First-principles data

* C6H2O2N4Se9S2 (space group #5): G0W0@r2SCAN computed difference between the direct and fundamental G0W0 band gaps without excitonic effects 0.10 eV
* Ga7Ge2 (space group #12): DFT-r2SCAN enthalpy of formation 0.04 eV per atom
* PdTaBO6 (space group #2): DFT-r2SCAN atomic volume 10.1 Å3/atom
* GdLuY2RuBr5 (space group #1): DFT-r2SCAN (remark: the magnetic order is undecided) maximum local magnetic moment 7.02 μB, spontaneous magnetization 0.00 T, energy advantage of parallel spin alignment over the best alternative arrangement -4 meV per magnetic atom
* WFe2B4 (space group Immm): DFT-r2SCAN magnetic moment 0.00 μB per atom
* TiMn3RuP4 (space group #12): r2SCAN+rVV10 enthalpy of formation -0.70 eV per atom
* CoFeIn2O6 (space group #156): r2SCAN+U (remark: the magnetic order is undecided) maximum local magnetic moment 3.85 μB, spontaneous magnetization 0.00 T
* Sr2TiSiO6 (space group #2): the learned potential PET-MAD, at its own relaxed structure and not DFT's mean atomic volume of the MLFF-optimized structure 14.82 Å3/atom, MLIP formation energy (MLIP-relaxed structures) -3.276 eV per atom, machine-learned force field energy above the hull of competing phases at MLFF-optimised geometries 103 meV/atom
* Ce2CoSe4 (space group P21): DFT-r2SCAN maximum local magnetic moment 2.11 μB, spontaneous magnetization 0.00 T
* Tl2MoO6 (space group #15): DFT-r2SCAN enthalpy of formation -1.35 eV per atom
* Ca2CuIn (space group Pnma): DFT-r2SCAN atomic volume 27.5 Å3/atom
* Na2AgCr2O8 (space group #2): r2SCAN+U shear modulus 19 GPa, modulus of elasticity 49 GPa
* Zr2GeO2 (space group Pmma): DFT-r2SCAN mass density 5.83 g/cm3, energy above the convex hull of competing phases 60 meV/atom, cohesive energy per atom 6.72 eV per atom, electronic density of states at the Fermi level N(EF) 0.16 per eV per atom
* T1-pentamolybdenum trisilicide: DFT-r2SCAN mass density 8.23 g/cm3, energy above the convex hull of competing phases -29 meV/atom, cohesive energy per atom 5.66 eV per atom, electronic density of states at the Fermi level N(EF) 0.50 per eV per atom; vs experiment: density = 8.24 g/cm³ (tetragonal)
* CoCuBe (space group #123): DFT-PBEsol atomic volume 9.5 Å3/atom
* Mo3BN5 (space group P-1): DFT-r2SCAN atomic volume 11.6 Å3/atom
* FeSi3 (space group #69): DFT-r2SCAN magnetic moment 0.00 μB per atom
* Ru2Ag3As5 (space group #6): r2SCAN+rVV10 magnetic moment 0.00 μB per atom
* Nb4Mn6ZnGa (space group P-3m1): DFT-r2SCAN atomic volume 14.8 Å3/atom
* V2O5 (vanadia) (space group #8): r2SCAN+rVV10 enthalpy of formation -2.47 eV per atom; vs experiment: V2O5 (orthorhombic, Pmmn): formation enthalpy = -1551 kJ/mol (298 K)
* VAu (space group #141): DFT-r2SCAN computed electronic band gap 0.00 eV
* Gd3TiO6 (space group #1): r2SCAN+U atomic volume 13.5 Å3/atom
* Be19SiO2N10 (space group P63/mmc): diffusion Monte Carlo on cohesion (with LDA's fixed nodes, against r2SCAN) ΔE_coh (DMC − DFT) -0.26 eV per atom
* MgGa2TiO6 (space group #186): DFT-r2SCAN enthalpy of formation -2.67 eV per atom